Computed values

formula  space group  method  result
Hf$_2$S$_2$TeSe  P$\bar{1}$  r2SCAN+D3(BJ)  density 6.822 g/cm^3; average nearest-neighbor distance ⟨d$_{NN}$⟩ 2.602 Å; a 7.244 Å; unit-cell parameter b 7.455 Å; c-axis lattice parameter 7.456 Å; average distance from Se to its 3 nearest neighbors 2.675 Å
CdInAlO4  R3m  DFT (PBE)  density 5.939 g/cm^3; average nearest-neighbor distance ⟨d$_{NN}$⟩ 2.018 Å; average distance from Cd to its 4 nearest neighbors 2.182 Å